Simulation summary

| Formula | Space group | Method | Volume [Å³/atom] |
|---|---|---|---|
| inverse Heusler Fe$_{2}$NiAl | - | r2SCAN | 11.6 |
| NaTl$_{3}$Te$_{2}$ (sodium thallium telluride) | #12 | r2SCAN+rVV10 | 36.2 |